Simulation summary

GeRh2Ti (I4/mmm) | DFT-r2SCAN | incompressibility: 222 GPa